First-principles data

We ran optPBE-vdW on rhombohedral TeSe2 in R-3m (+1.5% uniaxial strain along [1-100], other dimensions held) and found that its ΔE vs. the undeformed cell is 1.287 meV per atom and its uniaxial stress (tension positive) is 0.985 GPa.

We ran vdW-DF-C09 on scheelite-type calcium molybdenum oxide (-0.5% biaxial strain in the (110) plane) and found that its ΔE vs. the undeformed cell is 0.283 meV per atom and its ⟨σ∥⟩ (tension positive) is -0.714 GPa.

When orthorhombic ordered Sn0.25Si0.75 in Imm2 (-1.6% uniaxial strain along [001]) is calculated with DFT-PBEsol, the ΔE vs. the undeformed cell is 2.230 meV per atom and the uniaxial stress (tension positive) is -1.908 GPa.

We ran MACE-MPA-0 (machine-learned potential) on cubic ZrNiCuAl in F-43m (+1.5% biaxial strain in the (001) plane, other dimensions held) and found that its ΔE vs. the undeformed cell is 6.122 meV per atom and its ⟨σ∥⟩ (tension positive) is 4.263 GPa.

When rhombohedral K2PbSe2O8 in R-3m (-0.8% biaxial strain in the (11-20) plane) is calculated with PET-OMat-S+D3(BJ) (machine-learned potential), the ΔE vs. the undeformed cell is 0.513 meV per atom and the ⟨σ∥⟩ (tension positive) is -0.671 GPa.

We ran DFT-PBEsol on FrK2F3 in P-3m1 (+1.2% uniaxial strain along [0001]) and found that its ΔE vs. the undeformed cell is 0.294 meV per atom and its uniaxial stress (tension positive) is 0.372 GPa.

We ran LAK on rhombohedral ordered Ga0.5Al0.5BN2 in R3m (-1% biaxial strain in the (0001) plane) and found that its ΔE vs. the undeformed cell is 3.792 meV per atom and its ⟨σ∥⟩ (tension positive) is -6.048 GPa.

We ran DFT-PBEsol on chalcopyrite zinc silicon diphosphide (-1% biaxial strain in the (100) plane) and found that its ΔE vs. the undeformed cell is 2.002 meV per atom and its ⟨σ∥⟩ (tension positive) is -1.553 GPa.

When trigonal RbNaTeCl6 in P312 (-2.4% uniaxial strain along [1-100]) is calculated with DFT-r2SCAN, the ΔE vs. the undeformed cell is 0.551 meV per atom and the uniaxial stress (tension positive) is -0.218 GPa.

We ran DFT-r2SCAN on tetragonal AgCd2AlTe4 in I-42m (+1.5% biaxial strain in the (001) plane) and found that its ΔE vs. the undeformed cell is 1.878 meV per atom and its ⟨σ∥⟩ (tension positive) is 0.601 GPa.

We ran DFT-r2SCAN on monoclinic InAl2GaBAs5 in Cm (+3% biaxial strain in the (001) plane, other dimensions held) and found that its ΔE vs. the undeformed cell is 20.40 meV per atom and its ⟨σ∥⟩ (tension positive) is 4.681 GPa.

When monoclinic calcium wolframate in P2/c (+1.6% biaxial strain in the (100) plane) is calculated with DFT-PBEsol, the ΔE vs. the undeformed cell is 3.192 meV per atom and the ⟨σ∥⟩ (tension positive) is 2.474 GPa.